First-principles data

We ran PBEsol on r2SCAN geometries on Be-for-W substitution in amorphous W36Si14N50 (mean of the per-site values) (remark: not checked against measurements; a learned potential made the glass; some hops differ from the host atom's; sites were chosen for an easy hop of the host's atom) and found that its binding energy with an adjacent tungsten vacancy, positive when binding is favorable is 0.27 eV.
When Pt-for-W substitution in amorphous W64B20N16 (mean of the per-site values) is calculated with PBEsol on r2SCAN geometries (remark: not checked against measurements; a learned potential made the glass; sites were chosen for an easy hop of the host's atom), the binding energy with an adjacent tungsten vacancy, positive when binding is favorable is 0.32 eV, the barrier to jump into a neighbouring W vacancy is 0.42 eV and the E_a(vacancy hop) − E_a(W self-hop), from barrier difference minus vacancy binding is -0.64 eV.